GePbSi₂C₃Sn (space group Cm) / PBEsol+D3(BJ) (remark: doubtful: it includes the strain energy of another functional's geometry) / mixing energy relative to GeSi₃C₃Sn and GePb₃C₃Sn in the Cm structure: 47.81 meV atom⁻¹